Simulation summary

When La₄CuMn₃O₁₂ [P1̄, #2] is calculated with r²SCAN, the ρ is 6.86 g/cm^3, the E_hull (compound itself excluded from the hull) is -14 meV per atom, the E_coh is 6.04 eV per atom and the DOS(EF) is 0.12 per eV per atom.
We ran r²SCAN+U on Hg₂WO₄ [C2/c, #15] and found that its ρ is 9.28 g/cm^3 and its E_hull (compound itself excluded from the hull) is 10 meV per atom.